compound & system & theory & remark & Zn-F distance at the transition state (a bond that the reaction forms) [Å] & F-H distance at the transition state (a bond that the reaction breaks) [Å] \\
\hline
wurtzite ZnO(10$\bar{1}$0), fluorinated, F coverage 11.9 nm⁻² & etch step *ZnF + HF(g) → *ZnF-F + H (on 1 O), where F is shared with Zn and Zn (HF splitting its H-F bond), initial Zn coordination: O at 1.88, O at 1.93, O at 1.99, F at 2.05 Å, lateral cell area 1.34 nm² & r2SCAN+rVV10 & the saddle covers only a later part of the step; the surface is metastable, as it has a lower form & 2.29 & 1.63 \\